Simulation summary

Nb (Im-3m, No. 229), one chlorine atom captured by a single vacancy, vacancies in equilibrium, under 1 bar each of HCl and H2, if no compound forms by RPBE on rescaled r2SCAN geometries (remark: not checked against measurements) → log₁₀ solubility of Cl (Cl/host atomic ratio) at 100 °C -35.4, log₁₀ solubility of Cl (Cl/host atomic ratio) at 400 °C -21.3, log₁₀ solubility of Cl (Cl/host atomic ratio) at 800 °C -14.7